Computed values

Sc-site Cu at the commensurate Al3Sc(111)/TaN(0001) heterointerface, with TaN in the WC structure type and N-terminated (one solute atom per 0.87 nm², matched at 1:4 surface cells, rotated by 0°, TaN strained by -1.6% and -1.6%) was studied in DFT (r2SCAN) (remark: not checked against measurements; an idealized interface, with no sites tried inside the TaN; the conductor would break within itself first; the fracture surfaces are metastable), where its free-surface segregation energy E_seg^FS (solute on the TaN fracture surface, referenced to a substitutional site in bulk Al3Sc, negative if bound) equals 0.42 eV.